DFT results

- amorphous multicomponent oxide with In, Ga and Zn cations in a mole ratio of 5:1:3, O atom (neighbours Ga at 1.89 Å (which has 4 O), Zn at 2.02 Å (4 O), In at 2.24 Å (6 O), In at 2.42 Å (5 O); 2.7 Å from the defect) at an O vacancy (charge 0; the missing O was bonded to 4 In; nearest metals In at 1.7 Å, In at 1.9 Å, In at 2.1 Å, In at 2.6 Å and Zn at 3.2 Å): HSE06 ΔSCF on r²SCAN geometries (remark: not checked against measurements; a learned potential made the glass; it may ionize in a larger cell) XPS chemical shift ΔEb of the O 1s level relative to its mean in the defect-free film -0.12 eV
- amorphous Al2O3 film on amorphous Si3N4, O atom (bonded to 4 Al at 1.80 to 1.98 Å; 2.4 Å into the amorphous Al2O3 from the interface) in a stack: PBEsol ΔSCF on HSE06 geometries (remark: atoms' shifts narrowly missed their lab check; one small model of the interface) O 1s binding energy shift relative to the average inside the amorphous Al2O3 0.48 eV, initial-state O 1s CLS (vs. a-Al2O3 interior average) 0.66 eV, O 1s binding-energy shift due to final-state effects (reference: average line inside the amorphous Al2O3 film) -0.18 eV
- p(2×2)-O/Ir(111) (0.25 ML, fcc hollow), O atom (bonded to C, and to Ir of the surface) of intact adsorbed Mo(CO)6, adsorbed at an areal density of 0.98/nm²: RPBE ΔSCF on r²SCAN+rVV10 geometries (remark: not checked against measurements; partly dissociated, with a bond stretched by over 18%; at best metastable, as a reacted form is lower; a bond of the surface opens) core-level shift (CLS) of O 1s, after addition of the surface's pre-adsorption work function, with respect to O bound to C in the free hexacarbonylmolybdenum(0) molecule -2.42 eV
- IGZO [P2/m], interstitial H adjacent to interstitial O, Ga and Zn ordered in rows, charge -1, atom: O with 1 H at 0.96 Å, 1 Ga at 1.92 Å, 2 Zn at 1.93 to 1.94 Å and 3 O at 2.35 to 2.40 Å, part of the defect: HSE06 ΔSCF on r²SCAN geometries (remark: such values missed their lab check) O 1s binding energy minus its site-averaged value in the defect-free lattice 0.19 eV
- silanol-terminated SiO2 (α-cristobalite, (101) face) with 4.9 single ≡Si–OH sites per nm², O atom (in C9H17HfN2O3; bonded to O and C; accepting an H bond from O) of the adsorbed product of the step O-Hf(C5H5)(NMe2)2* + O3 → O-Hf(C5H5)(NMe2)(NMeCH2-OOOH)* (earlier: HfCp(NMe2)3 binds at O-H and loses NMe2 as HNMe2), adsorbed at an areal density of 0.61/nm²: HSE06 ΔSCF on r²SCAN+rVV10 geometries (remark: not checked against measurements; the product may have lower forms; less sure, as electrons probably drifted into a level that the hole pulls down) O 1s XPS chemical shift referenced to the O-bonded O atom of gas-phase O3 -2.44 eV
- amorphous multicomponent oxide with In, Ga and Zn cations in a mole ratio of 4:2:3, O atom (neighbours Zn at 1.89 Å (which has 4 O), In at 2.07 Å (4 O), In at 2.15 Å (6 O); 2.56 Å from the defect) at interstitial H (charge -1; as H on metal; nearest metals In at 1.8 Å, In at 2.0 Å, Ga at 2.8 Å, Zn at 3.3 Å and Zn at 3.4 Å): r²SCAN ΔSCF (remark: not checked against measurements; a learned potential made the glass; usually not the lowest form at this charge; includes a lasting rearrangement of the glass; without the cell's charged background, about 0.2 eV higher per unit of positive charge) XPS chemical shift ΔEb of the O 1s level relative to its mean in the defect-free film -0.40 eV
- amorphous oxide of Ga and Zn in the atomic ratio 5:1, O atom (neighbours Ga at 1.79 Å (which has 4 O), Ga at 1.81 Å (5 O); 2.86 Å from the defect) at an O vacancy holding one H (charge -1; as H on metal; the missing O was bonded to 3 Ga; nearest metals Ga at 1.5 Å, Ga at 1.7 Å, Ga at 2.1 Å, Ga at 3.2 Å and Ga at 3.4 Å): HSE06 ΔSCF on r²SCAN geometries (remark: not checked against measurements; a learned potential made the glass; metals trap two of the electrons, and in HSE06 such forms are almost never as stable as charge +1; without the cell's charged background, about 0.2 eV higher per unit of positive charge) XPS chemical shift ΔEb of the O 1s level relative to its mean in the defect-free film -1.11 eV
- amorphous Ga-Zn oxide (Ga:Zn = 1:1), O atom (neighbours Ga at 1.82 Å (which has 4 O), Ga at 1.94 Å (3 O), Ga at 1.96 Å (5 O); 2.8 Å from the defect) at an O vacancy (charge 0; the missing O was bonded to 3 Ga; nearest metals Ga at 1.5 Å, Ga at 1.7 Å, Ga at 2.7 Å, Zn at 3.1 Å and Zn at 3.2 Å): LAK ΔSCF on r²SCAN geometries (remark: not checked against measurements; a learned potential made the glass) XPS chemical shift ΔEb of the O 1s level relative to its mean in the defect-free film 0.15 eV
- amorphous In-Ga-Zn oxide (In:Ga:Zn = 1:2:1), O atom (of a hydroxyl; neighbours Zn at 1.92 Å (which has 4 O), Zn at 1.99 Å (5 O); H at 0.964 Å; 0.96 Å from the defect) at interstitial H (charge +1; as a hydroxyl; nearest metals Zn at 2.4 Å, Zn at 2.5 Å, Zn at 2.7 Å, Ga at 3.1 Å and Ga at 3.1 Å): LAK ΔSCF on r²SCAN geometries (remark: a learned potential made the glass; without the cell's charged background, about 0.2 eV higher per unit of positive charge) XPS chemical shift ΔEb of the O 1s level relative to its mean in the defect-free film 1.46 eV
- bare Cu(111), O atom (bonded to C and Si, and to Cu of the surface; one of 2 alike) of intact adsorbed Si(nPr)(OMe)3, coverage 0.67 per nm²: RPBE ΔSCF on r²SCAN+rVV10 geometries (remark: not checked against measurements) core-level O 1s binding-energy shift (relative to O bonded to C and Si in gaseous Si(nPr)(OMe)3, after adding the adsorbate-free surface's work function) -0.30 eV
- amorphous multicomponent oxide with In, Ga and Zn cations in a mole ratio of 1:3:2, O atom (neighbours Ga at 1.83 Å (which has 4 O), Ga at 1.89 Å (4 O), Zn at 2.01 Å (4 O)), pristine, quenched model 4: r²SCAN ΔSCF (remark: not checked against measurements; a learned potential made the glass) XPS chemical shift ΔEb of the O 1s level relative to its mean in the defect-free film 0.15 eV
- SiO2/Si3N4, O atom (bonded to 2 Si at 1.61 Å with an angle of 143°; 5.2 Å into the amorphous SiO2 from the interface) in a stack: r²SCAN ΔSCF on HSE06 geometries (remark: atoms' shifts narrowly missed their lab check; one small model of the interface) O 1s binding energy shift relative to the average inside the amorphous SiO2 -0.10 eV
- amorphous oxide of In and Zn in the atomic ratio 1:3, O atom (neighbours Zn at 2.02 Å (which has 4 O), Zn at 2.04 Å (4 O), Zn at 2.05 Å (4 O), In at 2.20 Å (5 O); 2.07 Å from the defect) at an O vacancy (charge +2; the missing O was bonded to 1 In and 3 Zn; nearest metals Zn at 1.9 Å, In at 2.6 Å, Zn at 2.7 Å, Zn at 2.7 Å and Zn at 3.1 Å): LAK ΔSCF on r²SCAN geometries (remark: not checked against measurements; a learned potential made the glass; without the cell's charged background, about 0.2 eV higher per unit of positive charge) XPS chemical shift ΔEb of the O 1s level relative to its mean in the defect-free film 0.59 eV
- amorphous multicomponent oxide with In, Ga and Zn cations in a mole ratio of 4:1:1, O atom (neighbours Zn at 2.02 Å (which has 4 O), In at 2.13 Å (5 O), In at 2.23 Å (5 O), In at 2.26 Å (5 O); 2.54 Å from the defect) at interstitial H (charge -1; as H on metal; nearest metals In at 1.8 Å, In at 2.0 Å, In at 2.9 Å, In at 3.0 Å and Ga at 3.0 Å): r²SCAN ΔSCF (remark: not checked against measurements; a learned potential made the glass; usually not the lowest form at this charge; without the cell's charged background, about 0.2 eV higher per unit of positive charge) XPS chemical shift ΔEb of the O 1s level relative to its mean in the defect-free film -0.61 eV
- bare, unpassivated (001) surface of the C54 polymorph of TiSi2, O atom (bonded to Mo, and to Si and Ti of the surface) of intact adsorbed MoO2Cl2, adsorbed at an areal density of 0.64/nm²: r²SCAN ΔSCF on r²SCAN+rVV10 geometries (remark: not checked against measurements; the thin slab distorts; the surface is metastable, as it has a lower form; partly dissociated, with a bond stretched by over 18%; at best metastable, as a reacted form is lower) O 1s binding energy shift relative to O bonded to Mo in gas-phase MoO2Cl2 (work function of the adsorbate-free surface added) -4.60 eV, initial-state component of the O 1s binding energy shift with respect to O bound to Mo in gaseous MoO2Cl2, vacuum-referenced by adding the adsorbate-free surface's work function -1.97 eV, O 1s final-state shift (screening part only) vs. Mo-bonded O in MoO2Cl2(g), after adding the adsorbate-free surface work function -2.63 eV
- orthorhombic HfO2(100) on amorphous SiO2, O atom (bonded to 3 Hf at 2.03 to 2.16 Å; 5.7 Å into the orthorhombic HfO2 from the interface) in a stack: HSE06 ΔSCF (remark: atoms' shifts narrowly missed their lab check; one small model of the interface) O 1s photoelectron peak shift in binding energy, zeroed at the mean line within the orthorhombic HfO2 film -0.23 eV
- amorphous Al2O3 on amorphous InGaZnO4, O atom (bonded to 1 H at 0.97 Å, 1 Al at 1.94 Å, 1 Cu at 2.09 Å and 1 Ga at 2.10 Å; bonded to the added H and Cu; 0.7 Å into the amorphous InGaZnO4 from the interface) at Cu on Ga's site with added H (charge 0; spin moment 1 μB; 1.6 Å into the amorphous InGaZnO4 from the interface) in a stack: PBEsol ΔSCF on HSE06 geometries (remark: atoms' shifts narrowly missed their lab check; one small model of the interface; the mean of any spin-split line) O 1s CLS vs. mean BE inside defect-free a-InGaZnO4 1.21 eV
- La-doped HfO2/SiO2 on Si(001), O atom (bonded to 2 Si at 1.64 Å with an angle of 136°; 3.5 Å from the defect's centre; 0.9 Å into the amorphous SiO2 from the Si/SiO2 interface at the channel's lower face) at a Si dangling bond (backed by three Si) (charge +1; 0.9 Å into the Si from the Si/SiO2 interface at the channel's lower face) in a stack: HSE06 ΔSCF (remark: atoms' shifts narrowly missed their lab check; one small model of the interface) O 1s XPS peak shift on the binding-energy scale, measured from the mean position inside the defect-free amorphous SiO2 covering the top of the channel -0.51 eV
- amorphous multicomponent oxide with In, Ga and Zn cations in a mole ratio of 2:3:1, O atom (of a hydroxyl; neighbours Ga at 1.85 Å (which has 4 O), In at 2.21 Å (6 O); H at 1.000 Å; 1.0 Å from the defect) at interstitial H (charge +1; as a hydroxyl; nearest metals Ga at 2.4 Å, In at 2.6 Å, In at 2.9 Å, Zn at 3.0 Å and Ga at 3.1 Å): HSE06 ΔSCF on r²SCAN geometries (remark: a learned potential made the glass; includes a lasting rearrangement of the glass; without the cell's charged background, about 0.2 eV higher per unit of positive charge) XPS chemical shift ΔEb of the O 1s level relative to its mean in the defect-free film 1.07 eV
- TiN(001)/a-HfO2/TiN(001) MIM structure with 5.2 added oxygen atoms per nm², O atom (bonded to 1 Ti at 1.87 Å and 2 Hf at 2.18 to 2.20 Å; 2.8 Å from the defect's centre; 2.1 Å into the amorphous HfO2 from the electrode's outer plane) at Cl on N's site (in the electrode's outer plane) in a stack: PBEsol ΔSCF on r²SCAN geometries (remark: atoms' shifts narrowly missed their lab check; one small model of the interface; the stack has a lower, rebuilt form; includes a wider rearrangement of the stack; atoms move off their sites) O 1s chemical shift relative to the same atom in the absence of the defect 0.47 eV, initial-state contribution to the O 1s core-level shift relative to the same atom without the defect 0.29 eV, final-state contribution to the O 1s core-level shift relative to the same atom without the defect 0.18 eV
- amorphous Ga-Zn oxide (Ga:Zn = 1:5), O atom (neighbours Zn at 1.84 Å (which has 3 O), Zn at 1.89 Å (4 O), Zn at 1.94 Å (4 O); 2.89 Å from the defect) at an O vacancy (charge 0; the missing O was bonded to 1 Ga and 2 Zn; nearest metals Ga at 1.6 Å, Zn at 1.7 Å, Zn at 2.4 Å, Zn at 2.8 Å and Zn at 2.8 Å): r²SCAN ΔSCF (remark: not checked against measurements; a learned potential made the glass) XPS chemical shift ΔEb of the O 1s level relative to its mean in the defect-free film -0.60 eV
- wurtzite ZnO [P63mc], F on O's site next to Mg on Zn's site, charge +1, atom: O with 1 Mg at 1.94 Å and 3 Zn at 1.97 to 1.98 Å, 1.9 Å from the defect: PBEsol ΔSCF on r²SCAN geometries (remark: such values missed their lab check) change in oxygen 1s binding energy from its perfect-crystal value 0.32 eV
- Si(100)-(2×1), with one OH and one H on each dimer, and every OH on the same side of the row, O atom (in CO2; bonded to C, and to Si of the surface) of reacted CO2 (inserted into a surface Si-Si bond), coverage 0.85 per nm²: PBEsol ΔSCF on r²SCAN+rVV10 geometries (remark: not checked against measurements; other products may be lower) O 1s binding energy shift relative to O bonded to C in gas-phase CO2 -4.80 eV
- monoclinic hafnium oxide, Mg-on-Hf substitution adjacent to interstitial H, charge -1, atom: O with 3 Hf at 2.09 to 2.22 Å and 1 Mg at 2.14 Å, 2.1 Å from the defect: HSE06 ΔSCF on r²SCAN geometries (remark: such values missed their lab check) ΔEB(O 1s) relative to the same site in the perfect lattice -0.67 eV, O 1s binding energy minus its site-averaged value in the defect-free lattice -0.41 eV
- amorphous oxide of In and Ga in the atomic ratio 1:1, O atom (neighbours Ga at 1.86 Å (which has 4 O), Ga at 1.91 Å (5 O), In at 2.14 Å (5 O); 2.58 Å from the defect) at interstitial H (charge -1; as H on metal; nearest metals In at 1.8 Å, Ga at 2.1 Å, In at 2.3 Å, Ga at 3.3 Å and In at 3.4 Å): r²SCAN ΔSCF (remark: not checked against measurements; a learned potential made the glass; usually not the lowest form at this charge; without the cell's charged background, about 0.2 eV higher per unit of positive charge) XPS chemical shift ΔEb of the O 1s level relative to its mean in the defect-free film -0.67 eV
- periclase (magnesium oxide), F-on-O substitution adjacent to interstitial H, charge 0, atom: O with 6 Mg at 2.03 to 2.16 Å, 2.3 Å from the defect: PBEsol ΔSCF on r²SCAN geometries (remark: such values missed their lab check) change in oxygen 1s binding energy from its perfect-crystal value -0.30 eV
- bixbyite In2O3 [Ia-3], Si on In's site next to interstitial O, charge +1, on the In site with 6 O at 2.13 to 2.23 Å, atom: O with 1 O at 1.48 Å and 1 Si at 1.73 Å, part of the defect: r²SCAN ΔSCF (remark: such values missed their lab check) change in oxygen 1s binding energy from its perfect-crystal value 2.81 eV, initial-state contribution to the O 1s core-level shift relative to the perfect crystal 2.15 eV, final-state relaxation contribution to the O 1s BE shift from the perfect-lattice value 0.66 eV
- bare, unpassivated (101) surface of the anatase polymorph of TiO2, O atom (bonded to Mo) of intact adsorbed MoO2Cl2, adsorbed at an areal density of 0.86/nm²: PBEsol ΔSCF on r²SCAN+rVV10 geometries (remark: not checked against measurements; partly dissociated, with a bond stretched by over 18%) O 1s binding energy shift relative to O bonded to Mo in gas-phase MoO2Cl2 -1.79 eV
- amorphous Al2O3 film on amorphous SiO2, O atom (bonded to 3 Al at 1.77 to 1.88 Å; 2.3 Å from the defect's centre; 3.7 Å into the amorphous Al2O3 from the interface) at interstitial H (charge -1; 2.2 Å into the amorphous Al2O3 from the interface) in a stack: PBEsol ΔSCF on HSE06 geometries (remark: atoms' shifts narrowly missed their lab check; one small model of the interface; includes a wider rearrangement of the stack) O 1s CLS vs. mean BE inside defect-free a-Al2O3 -0.28 eV, O 1s initial-state shift with respect to the average binding energy in the interior of the amorphous Al2O3 without the defect -0.24 eV, O 1s final-state shift, referenced to the mean peak position in the interior of the pristine amorphous Al2O3 -0.04 eV
- Si4O5N2-covered Si(001), O atom (bonded to 2 Si at 1.63 to 1.64 Å with an angle of 147°; 2.7 Å from the defect's centre; 2.7 Å into the amorphous Si4O5N2 from the interface) at a Si dangling bond (backed by three Si, a model of the Pb1 centre) with added OH (charge 0; 0.1 Å into the amorphous Si4O5N2 from the interface) in a stack: r²SCAN ΔSCF on HSE06 geometries (remark: atoms' shifts narrowly missed their lab check; one small model of the interface) O 1s CLS vs. mean BE inside defect-free a-Si4O5N2 0.06 eV
- cubic scandium oxide [Ia-3], interstitial H, charge +1, atom: O with 1 H at 1.00 Å, 4 Sc at 2.20 to 2.43 Å and 1 O at 2.56 Å, 1.0 Å from the defect: HSE06 ΔSCF on r²SCAN geometries (remark: such values missed their lab check) change in oxygen 1s binding energy from its perfect-crystal value 2.45 eV
- amorphous HfO2 film on amorphous Al2O3, O atom (bonded to 4 Hf at 2.11 to 2.53 Å; 4.5 Å from the defect's centre; 3.4 Å into the amorphous HfO2 from the interface) at an O vacancy (charge +2; 4.1 Å into the amorphous HfO2 from the interface) in a stack: PBEsol ΔSCF on HSE06 geometries (remark: atoms' shifts narrowly missed their lab check; one small model of the interface) O 1s CLS vs. mean BE inside defect-free a-HfO2 0.02 eV, O 1s initial-state shift with respect to the average binding energy in the interior of the amorphous HfO2 without the defect 0.17 eV, O 1s final-state shift, referenced to the mean peak position in the interior of the pristine amorphous HfO2 -0.15 eV